Calculated properties

In experiments on NiTe2 (P-3m1), a = 3.869, c = 5.308 Å (melonite, cadmium iodide type). We ran BEEF-vdW on 1T-NiTe2 in P-3m1 and found that its a is 3.916 angstrom and its c-axis length is 5.468 angstrom.